1. rhombohedral CdBe4S3Se2(11-20) surface in R3m, No. 160, 5.4 Å slab: DFT (r2SCAN) average distance from each atom to its closest neighbor 2.117 Å, z_max − z_min of the slab's atomic positions 4.496 Å, shortest interatomic distance 2.011 Å
2. ScNbGa2Sb2 in Amm2, (010) surface, 7.9 Å film: DFT-PBE (remark: doubtful: it includes the strain energy of another functional's geometry) γ_surf 0.89 J/m²
3. Cd3HgSTe3 in Pm, As substituting for Te (site 2 of 3), 1 in 12: DFT-PBE theoretical energy of the lowest unoccupied state relative to the highest occupied state 0.000 eV
4. wurtzite SiC(10-10) surface, hydrogen-terminated film, 13.3 Å thick: r2SCAN+D4 E_vac − E_CBM 2.11 eV
5. CuAlO2 in Pna21: MACE-MPA-0 (machine-learned potential) formation energy per atom -2.02 eV per atom
6. trigonal K2NaNb3S9 in P3m1, No. 156: DFT (r2SCAN) theoretical bandgap energy 0.66 eV
7. rhombohedral In2SeS in R3m, No. 160: r2SCAN+D3(BJ) hole effective mass (harmonic mean over directions) 0.273 m_0
8. rhombohedral Pb4SnSe3Te2 in R3m, No. 160: HSEsol theoretical bandgap energy 0.78 eV
9. L12 AlFe3 in Pm-3m, (111) surface, 6.2 Å film: DFT (LDA) (remark: doubtful: it includes the strain energy of another functional's geometry) γ_surf 2.52 J/m²
10. hcp Ag(0001) surface, 11.8 Å slab: WC density of states within about 0.2 eV of the Fermi energy 0.295 states/eV per atom
11. ScInN2 in C2/m: DFT (LDA) lattice parameter a 10.62 Å, unit-cell parameter b 3.211 Å, lattice constant c 5.525 Å, crystal density 6.708 g/cm3, average distance from each atom to its closest neighbor 2.236 Å, interaxial angle β in the conventional cell 99.17 °
12. hexagonal AgAl(11-20) surface in P-6m2, No. 187, 8.9 Å slab: DFT-PBE electron work function 4.08 eV
13. trigonal Cd3MgZn2S4Se2 in P3m1, No. 156: DFT (LDA) theoretical bandgap energy 1.17 eV
14. hexagonal TaGe2(0001) surface in P6222, No. 180, 6.7 Å slab: DFT-PBEsol γ_surf 2.07 J/m²
15. orthorhombic YInSc2N4 in Pmm2, No. 25: DFT (LDA) crystal density 6.021 g/cm3, average distance from each atom to its closest neighbor 2.241 Å, lattice parameter a 3.245 Å, unit-cell parameter b 4.589 Å, lattice constant c 6.475 Å, average distance from Y to its 6 nearest neighbors 2.338 Å
16. B1 YS(001) surface, 16.6 Å slab: LDA (VWN) density of states within about 0.2 eV of the Fermi energy 0.412 states/eV per atom
17. orthorhombic Ag3In4 in Amm2, No. 38, Cd incorporated on the In sublattice (11-fold site), Cd doping level: 25%: DFT (LDA) (remark: doubtful) density of states within about 0.4 eV of the Fermi energy 0.270 states/eV per atom
18. cubic Pd2Si in Fm-3m, No. 225, Au incorporated on the Pd sublattice, 1 out of 16: MACE-MPA-0 (machine-learned potential) substitution energy E_sub 1.09 eV
19. FeB-type HfSi in Pnma, (100) surface, 6.8 Å film: r2SCAN+rVV10 density of states within about 0.2 eV of the Fermi energy 0.415 states/eV per atom
20. Cu3Au-type Cu3Pt: DFT (LDA) density of states within about 0.4 eV of the Fermi energy 0.413 states/eV per atom, enthalpy of mixing ΔH_mix with respect to pure Fm-3m platinum and Fm-3m copper -123.4 meV atom⁻¹
21. MoSe2, sheet: DFT (r2SCAN) E_vac − E_CBM 4.04 eV
22. orthorhombic FeNiB2(010) surface in Pmn21, No. 31, 10.2 Å slab: DFT (r2SCAN) density of states within about 0.2 eV of the Fermi energy 0.606 states/eV per atom
23. orthorhombic InGaSb2(100) surface in Pmn21, No. 31, 6.6 Å slab: DFT (LDA) VBM depth below vacuum 5.10 eV
24. MgZnO2, (11-20) film, about 8 Å thick ({110} on the underlying cubic axes), with Sn for the outermost Mg: r2SCAN+rVV10 VBM depth below vacuum 5.59 eV
25. CoNi2Si6 in Immm, (100) surface, 3.8 Å film: DFT-PBEsol (remark: doubtful) density of states within about 0.2 eV of the Fermi energy 0.336 states/eV per atom
26. bcc Ta(110) surface, 7.0 Å slab: CHGNet 0.3.0 (machine-learned potential) γ_surf 1.95 J/m²; vs expt.: Ta (Im-3m): mean surface energy = 2.5 J/m² (at the melting point)
27. anatase TiO2: hybrid DFT (HSE06) theoretical bandgap energy 3.57 eV; vs expt.: band gap = 3.2 eV (anatase)
28. orthorhombic SnSi3Ge4 in Amm2, No. 38, neutral missing Sn atom, 32-atom supercell, referenced to the pure elements: PET-OMAD-S (machine-learned potential) ΔE_f 1.81 eV
29. trigonal HfSSe in P3m1, No. 156, two-dimensional (2D) nanosheet, 1L: HSE06@PBE E_vac − E_CBM 4.62 eV
30. orthorhombic ZrTi3O8(100) surface in Cmmm, No. 65, 9.9 Å slab: MACE-MPA-0 (machine-learned potential) γ_surf 0.63 J/m²
31. rhombohedral MgGePAs(11-20) surface in R3m, No. 160, 8.0 Å slab: DFT-PBEsol average distance from each atom to its closest neighbor 2.387 Å, z_max − z_min of the slab's atomic positions 7.327 Å, shortest interatomic distance 2.316 Å
32. HfTa2NbC4 in C2/m, neutral Ta vacancy, 32-atom cell, from the pure elements: DFT (r2SCAN) ΔE_f 4.86 eV